Compound  Space group  System  Functional  Result
Mg3Ge2  P43212  Ga substituting for Ge, 1 in 16  LDA  density of states within about 0.4 eV of the Fermi level 0.293 states/eV per atom
LaScNiS3  P21/m  (010) surface, 9.3 Å film  HSE  ionization potential 4.4 eV
CaPtH₄(1 1 0) surface  Immm  12.0 Å film  TM  ionization potential 5.7 eV
AuGaS₂  Ibam  -  HSE06+D3  bulk modulus 25 GPa
Pt₆NiZn₂(0 0 1) surface  Fmmm  11.7 Å film  GGA-PBEsol  surface energy 2.1 J/m2
MgCdZn₂O₄(1 0 0) surface  I4̄m2  8.8 Å film  HSEsol  electron affinity 3.3 eV
FePd₃Cu(0 0 1) surface  Cmcm  7.7 Å film  vdW-DF-C09  calculated band gap 0.0 eV
ZrIrPt2  P4/mmm  -  optB88-vdW  density of states within about 0.4 eV of the Fermi level 0.548 states/eV per atom